Compound	Space group	Case	Theory	Remark	Result
BAlAsSb	Pmm2, orthorhombic	under uniaxial strain of +1% in the [010] direction	GGA-PBEsol	-	V/N 20.6 Å^3/atom
Mg3Pb5S7Se	R3m, rhombohedral	-	r²SCAN	doubtful: the gap is so narrow that the bands may be inverted	electron effective mass 0.45 m₀